Calculated properties

As$_3$In$_5$OS$_2$ [Pmm2] by SevenNet-l3i5 (machine-learned potential) (remark: doubtful: the cell and its end members may not have kept one structure) -> formation energy referenced to the Pmm2 phases of In$_5$As$_3$S$_3$ and In$_5$As$_3$O$_3$ 2.542 meV atom⁻¹